Simulation summary

formula, symmetry, case, method, remark, result
ordered Mo₀.₅W₀.₅B₄, C2/m, uniaxial [001] strain of +1.2%, PET-MAD-S 1.6 (machine-learned potential), -, "E_strained − E_unstrained 2.818 meV atom⁻¹; uniaxial stress (+ tensile, − compressive) 8.735 GPa"
ordered Mo₀.₅W₀.₅N, P6̄m2, +2% biaxial (0001) strain at constant perpendicular cell length, PET-OMat-S (machine-learned potential), -, E_strained − E_unstrained 18.58 meV atom⁻¹; half-trace of the in-plane stress tensor (compression negative) 13.66 GPa
ordered RuGe₀.₂₅Si₀.₇₅, R3, +1% (0001) biaxial strain, DFT-PBEsol, -, E_strained − E_unstrained 3.555 meV atom⁻¹; half-trace of the in-plane stress tensor (compression negative) 4.245 GPa
Ti₇CN₆, R3̄m, uniaxial [11̄00] strain of -3.6%, PET-MAD-S 1.6 (machine-learned potential), -, "E_strained − E_unstrained 14.71 meV atom⁻¹; uniaxial stress (+ tensile, − compressive) -13.66 GPa"
GeSi2, C2/m, +3% biaxial strain in the (001) plane, DFT-PBEsol, doubtful, E_strained − E_unstrained 19.47 meV atom⁻¹
BaCaTi₂O₆, P4/mmm, +4.5% (001) biaxial strain, DFT (LDA), doubtful: it includes the strain energy of another functional's geometry, E_strained − E_unstrained 75.10 meV atom⁻¹
InGaAlP3, P3m1, "-2.25% uniaxial strain along [1-100], other dimensions held", GFN1-xTB (tight binding), -, "E_strained − E_unstrained 4.495 meV atom⁻¹; uniaxial stress (+ tensile, − compressive) -2.824 GPa"
Bi₂SbSe₃, P3m1, +1% (0001) biaxial strain, PET-OMAD-S+D3(BJ) (machine-learned potential), -, E_strained − E_unstrained 0.740 meV atom⁻¹; half-trace of the in-plane stress tensor (compression negative) 0.443 GPa
Ni₄TiSiO₈, F4̄3m, uniaxial [001] strain of +0.8%, rigid-ion Morse (force field), -, "E_strained − E_unstrained 0.351 meV atom⁻¹; uniaxial stress (+ tensile, − compressive) 1.395 GPa"
Bi2O2Se, I4/mmm, +3.6% biaxial strain in the (110) plane, DFT-PBE, -, E_strained − E_unstrained 21.31 meV atom⁻¹; half-trace of the in-plane stress tensor (compression negative) 4.515 GPa
Ba₂AgSb, Fm3̄m, -0.5% (110) biaxial strain, PBE+D3(BJ), -, E_strained − E_unstrained 0.354 meV atom⁻¹; half-trace of the in-plane stress tensor (compression negative) -0.329 GPa
BaSrHf₂O₆, P4/mmm, uniaxial [001] strain of -1%, CHGNet 0.3.0+D3(BJ) (machine-learned potential), -, "E_strained − E_unstrained 1.194 meV atom⁻¹; uniaxial stress (+ tensile, − compressive) -2.756 GPa"
Mg₆N₂PSb, P4/mmm, "uniaxially strained by -3.6% along [110], zero transverse strain", SevenNet-0 (machine-learned potential), -, "E_strained − E_unstrained 8.853 meV atom⁻¹; uniaxial stress (+ tensile, − compressive) -5.272 GPa"
La₂NP, R3̄m, +0.5% (0001) biaxial strain, PET-OMAD-S (machine-learned potential), -, E_strained − E_unstrained 0.429 meV atom⁻¹; half-trace of the in-plane stress tensor (compression negative) 0.615 GPa
ordered In₀.₄Ga₀.₆N, R3m, -1% (0001) biaxial strain, SevenNet-l3i5+D3(BJ) (machine-learned potential), -, E_strained − E_unstrained 2.691 meV atom⁻¹; half-trace of the in-plane stress tensor (compression negative) -3.322 GPa
Fe₂CoNi, P4mm, uniaxial [100] strain of +0.75%, DFT-PBEsol, doubtful, E_strained − E_unstrained 0.167 meV atom⁻¹